Simulation summary

formula & symmetry & system & functional & E_f [eV/atom] \\
\hline
orthorhombic PrScS₃ & Pnma, orthorhombic & - & r2SCAN meta-GGA & -2.32 \\
rhombohedral Ti₂PTeS & R3m, rhombohedral & - & r2SCAN+D3 & -1.21 \\
rhombohedral NbMnCo₃Si & R3m, rhombohedral & - & r2SCAN meta-GGA & -0.34 \\
monoclinic MgZn₇O₈ & Cm, monoclinic & - & r2SCAN meta-GGA & -1.79 \\
trigonal Mg₅Zn₄O₉ & P3̄m1, trigonal & - & r2SCAN meta-GGA & -2.33 \\
tetragonal TiCoGa₄Al & P4/mmm, tetragonal & - & r2SCAN meta-GGA & -0.34 \\
UZr2C3 & Fddd & - & r2SCAN meta-GGA & -0.77 \\
tetragonal Co₅Ni₂Pt₅ & P4/mmm, tetragonal & - & r2SCAN meta-GGA & -0.10 \\
monoclinic Zr₅TaC₆ & C2/c, monoclinic & - & r2SCAN meta-GGA & -0.98 \\
calcite-type ScBO3 & R-3c & - & r2SCAN meta-GGA & -3.27 \\
triclinic Na₂Ni₇O₁₄ & P1̄, triclinic & - & r2SCAN+U & -0.98 \\
CsGaGe4Se10 & I-4 & - & r2SCAN+rVV10 & -0.49 \\
MgTi2ON2 & P4/nmm & - & r2SCAN meta-GGA & -2.24 \\
monoclinic Ba₃ZnSi₂ & P2₁/c, monoclinic & - & HSE06 hybrid DFT & -0.36 \\
cubic Zn₃WO₆ & Pa3̄, cubic & - & r2SCAN meta-GGA & -1.87 \\
BaSc10In8Hf2Se24 & R-3m & no spin & r2SCAN+rVV10 & -1.50 \\